## CdCu2S2Se2Sn (C2)
r²SCAN results
electron-phonon coupling λ with 0.1 holes per atom in r2SCAN: 0.21
logarithmic mean energy of the phonons that couple with 0.1 holes per atom in r2SCAN: 11.8 meV
superconducting temperature by anisotropic theory with 0.1 holes per atom in r2SCAN: 0.0 K
superconducting temperature with 0.1 holes per atom in r2SCAN: 0.0 K

## GdO19Ta7 (P-6c2), (10-10) surface
r²SCAN results
surface energy: 1.2 J/m²